First-principles data

1. decomposition of N2H4* into NH2NH* and H* over Ir(111) with MeCp preadsorbed at 1.2 × 10¹⁴ cm⁻², 1.61 nm² cell: rev-vdW-DF2 (remark: this method missed its lab check on clean surfaces' barriers; the clean surface's cell may differ in width) transition-state destabilization relative to the clean surface, both energies referenced to the gas (positive = less stable) 0.31 eV
2. formation of SiHI2* and H* from SiH2I2* on the Ni/Si-terminated NiSi(111) slab at an initial coverage of 2.6 Si* per nm², 1.16 nm² cell: rev-vdW-DF2 (remark: this method missed its lab check on clean surfaces' barriers; the clean surface's value is doubtful; DFT didn't follow the whole path; it binds differently on the clean surface) transition-state destabilization relative to the clean surface, both energies referenced to the gas (positive = less stable) 1.26 eV
3. reaction SiH2Cl2* → SiH2Cl* + Cl* on Si-terminated CoSi2(111) precovered with 6.3 CH2CHCH2 per nm², 1.12 nm² cell: optB88-vdW//rev-vdW-DF2 (remark: the same calculation in rev-vdW-DF2 missed its lab check on clean surfaces' barriers; the layer rearranges into a higher form than its reference, and a lower one may exist; the search may have missed a lower arrangement of the layer; the clean surface was searched harder than the layer; only an estimate, as no saddle converged; it binds differently on the clean surface) transition-state destabilization relative to the clean surface, both energies referenced to the gas (positive = less stable) 6.02 eV
4. the reaction Rh(acac)(CO)2* + O* → Rh(CH3C(O)CHC(CH2)O)(CO)2* + OH* on Rh(111) precovered with 7.6 O per nm², 1.57 nm² cell, acac: acetylacetonate: optB88-vdW//rev-vdW-DF2 (remark: the same calculation in rev-vdW-DF2 missed its lab check on clean surfaces' barriers; the layer rearranges into a higher form than its reference, and a lower one may exist; the search may have missed a lower arrangement of the layer; the clean surface's cell may differ in width) transition-state destabilization relative to the clean surface, both energies referenced to the gas (positive = less stable) 2.63 eV
5. transfer of one hydrogen atom from C2H4* to the surface, leaving CH2CH*, on NiAl(110) (Al/Ni-terminated, 6.4 preadsorbed Al(CH3)/nm²), 0.94 nm² cell: r²SCAN+rVV10//rev-vdW-DF2 (remark: the same calculation in rev-vdW-DF2 missed its lab check on clean surfaces' barriers; the layer rearranges into a higher form than its reference, and a lower one may exist; only an estimate, as no saddle converged; it binds differently on the clean surface) transition-state destabilization relative to the clean surface, both energies referenced to the gas (positive = less stable) 1.02 eV
6. reaction Si2H6* → 2 SiH3* on Si-terminated tetragonal MoSi2(112) precovered with 7.3 O per nm², 1.24 nm² cell: optB88-vdW//rev-vdW-DF2 (remark: the same calculation in rev-vdW-DF2 missed its lab check on clean surfaces' barriers; the layer has a lower arrangement that the search missed; the surface itself rearranges; counts from the reactant's rearranged layer; may include a further rebuilding of the surface; DFT didn't follow the whole path) transition-state destabilization relative to the clean surface, both energies referenced to the gas (positive = less stable) -0.25 eV
7. dissociation of adsorbed COOH into adsorbed CO2 and H on O-precovered Ru(0001) (11.8 O atoms per nm²), 1.02 nm² cell: r²SCAN+rVV10//rev-vdW-DF2 (remark: the same calculation in rev-vdW-DF2 missed its lab check on clean surfaces' barriers; it binds differently on the clean surface) transition-state destabilization relative to the clean surface, both energies referenced to the gas (positive = less stable) 1.31 eV
8. dissociation of adsorbed SiH4 into adsorbed SiH3 and H on F-precovered Mo(110) (10.7 F atoms per nm²), 1.12 nm² cell: RPBE//rev-vdW-DF2 (remark: the layer has a lower arrangement that the search missed; the layer rearranges into a higher form than its reference, and a lower one may exist; the clean surface's value is doubtful; the top lies below the separated reactants or products) transition-state destabilization relative to the clean surface, both energies referenced to the gas (positive = less stable) 1.20 eV
9. reaction SiH3Cl* → SiH3* + Cl* on Si-terminated C54-TiSi2(111) precovered with 10.3 Cl per nm², 1.36 nm² cell: rev-vdW-DF2 (remark: this method missed its lab check on clean surfaces' barriers; the layer has a lower arrangement that the search missed; the barrier may be too high, as the path starts above the reactants' lowest state; the surface itself rearranges; counts from the reactant's rearranged layer; the top may be too high, as its layer is in a higher form than the reactant's; may include a further rebuilding of the surface; the clean surface's value is doubtful) transition-state destabilization relative to the clean surface, both energies referenced to the gas (positive = less stable) 2.08 eV
10. formation of CH* and O* from HCO* on the Co/Si-terminated CoSi(100) slab at an initial coverage of 13.7 Si* per nm², 1.17 nm² cell: RPBE//rev-vdW-DF2 (remark: the barrier may be far too high, as the path may not begin at the reactant's lowest pose; the clean surface's value is doubtful) transition-state destabilization relative to the clean surface, both energies referenced to the gas (positive = less stable) 0.05 eV
11. reaction ScI* → Sc* + I* on Al/Sc-terminated Al3Sc(111) precovered with 13.8 Al per nm², 1.16 nm² cell: optB88-vdW//rev-vdW-DF2 (remark: the same calculation in rev-vdW-DF2 missed its lab check on clean surfaces' barriers; the saddle has no imaginary mode on a rigid slab; the clean surface's value is doubtful) transition-state destabilization relative to the clean surface, both energies referenced to the gas (positive = less stable) 0.64 eV
12. the reaction Al(CH3)3* → Al(CH3)2* + CH3* on Al-terminated RuAl(100) precovered with 2.5 acac per nm², 1.61 nm² cell, acac: acetylacetonate: RPBE//rev-vdW-DF2 (remark: it binds differently on the clean surface; the clean surface's cell may differ in width) transition-state destabilization relative to the clean surface, both energies referenced to the gas (positive = less stable) 1.48 eV
13. reaction Al(CH3)2Cl* → Al(CH3)Cl* + CH3* on Al/Co-terminated CoAl(110) precovered with 1.9 (EtCp) per nm², 1.6 nm² cell: rev-vdW-DF2 (remark: this method missed its lab check on clean surfaces' barriers; the clean surface's value is doubtful; the clean surface's cell may differ in width) transition-state destabilization relative to the clean surface, both energies referenced to the gas (positive = less stable) 0.10 eV
14. the reaction Cu(acac)2* → Cu(CH3C(O)CHC(CH2)O)(acac)* + H* on Al-terminated θ-CuAl2(001) precovered with 1.1 acac per nm², 1.83 nm² cell, acac: acetylacetonate: optB88-vdW//rev-vdW-DF2 (remark: the same calculation in rev-vdW-DF2 missed its lab check on clean surfaces' barriers; the clean surface's value is doubtful) transition-state destabilization relative to the clean surface, both energies referenced to the gas (positive = less stable) -0.57 eV